DFT results

Calculations on Ti-doped GaN (P63mc, 6.25% of Ga sites substituted, 2.7×10²¹ cm⁻³) (periodic array of neutral dopants, at the undoped r2SCAN lattice, site symmetry m, no spin-orbit coupling) with r2SCAN meta-GGA (remark: not checked against measurements; another form is close in energy, and other methods may prefer it; dopant states pin the Fermi level, so the carrier count is an estimate) yield a share of the conduction band edge on Ti of 0.7 % and a spin splitting of the conduction band edge (minority minus majority) of 0.015 eV.